DFT results

Compound; Symmetry; System; Functional; Remark; Result
GaNiV4; Cmmm, #65; -; r2SCAN; -; calculated energy band gap 0.00 eV
CdMgSe3Zn; P63mc, #186; -; r2SCAN; without LO-TO splitting; highest phonon wavenumber at q = 0 (without LO–TO splitting) 323 1/cm
Pb2HgSeS2; C2/c; -; HSE06; doubtful; electron effective mass 0.25 m_0
RbCsS; F-43m; -; PBEsol; doubtful; reciprocal of the direction-averaged inverse hole effective mass 2.118 m_0
Cd3HgS2Te2; P3m1, #156; -; Stillinger-Weber (force field); -; B0 48 GPa
N8Sc5Y3; R-3m, #166; -; r2SCAN; -; formation energy -2.06 eV/atom
Nb2Ta; Cmcm, #63; -; BLYP; -; near-Fermi-level density of states (DOS, window half-width ≈ 0.2 eV) 1.630 states/eV per atom
Al2CdGaZn; I4mm, #107; -; r2SCAN; -; "mass density 5.416 g cm⁻³; mean nearest-neighbour (NN) spacing 2.604 Å; a 4.012 Å; lattice constant c 11.49 Å; avg. NN distance at the Cd site (16 neighbors) 3.297 Å"
Hg3Mg5S5Se3; P3m1, #156; -; r2SCAN; -; electron effective mass 0.14 m_0
BeZnPb2Sb3P; P1; -; optB86b-vdW; -; near-Fermi-level density of states (DOS, window half-width ≈ 0.2 eV) 0.140 states/eV per atom
ilmenite-type GeMgO3; R-3, #148; [0001] axis strained uniaxially by +0.5%; r2SCAN; -; "minimum optical phonon frequency ω_min at the Γ point (imaginary modes negative) 206.4 1/cm; mean κ_lat (T = 300 K) 16.87 W m-1 K-1; lattice thermal conductivity κ⊥ (normal to c) at room temperature 18.18 W m-1 K-1; κL,c(300 K) 14.24 W m-1 K-1; mean κ_lat of the monoisotopic crystal at room temperature 17.34 W m-1 K-1"
Ti6Al3C2N; Cm; -; LDA; -; near-Fermi-level density of states (DOS, window half-width ≈ 0.4 eV) 0.465 states/eV per atom
Cd3STe3Zn; P3m1, #156; -; r2SCAN; -; formation energy -0.59 eV/atom
GaPd4; Cmmm, #65; -; TM; -; near-Fermi-level density of states (DOS, window half-width ≈ 0.2 eV) 0.542 states/eV per atom
MoAs2; Pa-3; -; r2SCAN; -; "near-Fermi-level density of states (DOS, window half-width ≈ 0.4 eV) 0.656 states/eV per atom; spin polarization near the Fermi level 49.31 %; largest local spin magnetic moment μ_spin 2.194 Bohr magnetons; energy relative to the C2/m phase 480.5 meV per atom"
Ir2RhTa; P4/mmm, #123; -; MS-PBEl; -; "near-Fermi-level density of states (DOS, window half-width ≈ 0.2 eV) 0.359 states/eV per atom; mean Fermi velocity ⟨vF⟩ 6.221 10⁵ m/s"